ordered MnAs0.5P0.5 [Pmc2_1], 1/1 superlattice by DFT (r2SCAN) → density of states N(E) averaged over approximately E_F ± 0.4 eV 0.489 states/eV per atom, near-E_F spin polarization -23.94 %, highest spin moment of any atom 2.025 μB
CdHg2Zn3Se3S3 [Cm], 2 + 2 superlattice by DFT (r2SCAN) → calculated bandgap 0.55 eV
IrO2, sheet, two layers, turned 180°, O over a deeper O by LDA (VWN) → calculated bandgap 0.00 eV
Zn4TeSSe2 [P3m1], 2 + 2 superlattice by DFT (LDA) → CBM effective mass 0.11 m₀
Cu2 Ge1 Si1 Y1 [I4mm] by DFT (PBE) → density of states N(E) averaged over approximately E_F ± 0.4 eV 0.230 states/eV per atom
Sn [Fm-3m] by DFT (PBE) → calculated bandgap 0.00 eV; vs experiment: Sn (α, Fd-3m): band gap = 0.0 eV (300 K)
ordered Ta0.5Nb0.5C [P321] by DFT (LDA) → density of states N(E) averaged over approximately E_F ± 0.4 eV 0.572 states/eV per atom
NbS2, sheet, two layers, parallel, S over a hollow by DFT (LDA) → work function φ 6.18 eV
CoPtPdNi [Pmmm] by vdW-DF2 → magnetic moment per atom 0.83 Bohr magnetons per atom
S4 Sn1 V1 [P2/m] by PBE+D3(BJ) → avg. distance from S to its 3 NNs 2.477 Å
Al2AsSb [R3m] by revTPSS → calculated bandgap 0.66 eV
Ta [Im-3m] by DFT (PBE) → density of states N(E) averaged over approximately E_F ± 0.4 eV 1.315 states/eV per atom, direction-averaged ω_p 8.740 eV, product of resistivity and electron mean free path, averaged over directions 4.282 10⁻¹⁶ Ω m²; vs experiment: plasma energy = 6.2 eV